Task: estimate the M05-2X result for ZnFeBaF6 (space group P312).
Answer: theoretical band-gap energy 7.37 eV

Task: estimate the G0W0+BSE result for CdSrBaB2O6 (space group Cm).
Answer: 589 nm refractive index with excitonic contributions included 1.851

Task: estimate the MACE-MPA-0 (machine-learned potential) result for Zn3Cd3S4Se2 (space group P3m1).
Answer: bulk elastic modulus 54 GPa

Task: estimate the GGA-PBEsol result for Cs2ZnCl3F2 (space group Amm2).
Answer: E_form -1.78 eV atom⁻¹

Task: estimate the r²SCAN result for Ti2CN4 (space group P-3m1).
Answer: E_form -1.04 eV atom⁻¹

Task: estimate the GGA-PBEsol result for Zr2TiSi6 (space group C222).
Answer: E_form -0.62 eV atom⁻¹

Q: What does r²SCAN give for Zn2Y3Si (space group P4/mmm)?
A: The lowest zone-center optical phonon frequency (negative if imaginary) is 68.14 cm^-1.

Task: estimate the r²SCAN result for PbCa2SrTeSe3 (space group Pm).
Answer: E_form -1.81 eV atom⁻¹

Task: estimate the SOGGA result for In2GaZnAu4Eu2 (space group C222).
Answer: density of states within about 0.2 eV of the Fermi energy 1.389 states/eV per atom, spin polarization ratio near the Fermi energy 67.60 % and maximum atom-resolved spin moment 6.499 μ_B

Q: What does N12 give for HgAg2Li3At6 (space group P31m)?
A: The density of states within about 0.4 eV of the Fermi energy is 0.224 states/eV per atom.

Q: What does AM05 give for ZnCuMgSr (space group R3m)?
A: The density of states within about 0.2 eV of the Fermi energy is 0.522 states/eV per atom and the average v_F is 6.270 10⁵ m/s.

Q: What does r²SCAN give for Ag2MgGeS4 (space group P-42m)?
A: The hole effective mass (harmonic mean over directions) is 1.455 m0.

Task: estimate the HSE06 result for Ga5As4Sb (space group I-4m2).
Answer: theoretical minimum direct energy gap 0.903 eV

Task: estimate the r2SCAN+SOC result for Sr2SeF2 (space group I4/mmm).
Answer: E_form -3.45 eV atom⁻¹

Task: estimate the PET-OMat-S (machine-learned potential) result for ZnMgPb3Te5 (space group R3m).
Answer: E_form -0.43 eV atom⁻¹

Q: What does HSE06 give for cubic calcium hexafluorozirconate?
A: The theoretical band-gap energy is 9.27 eV.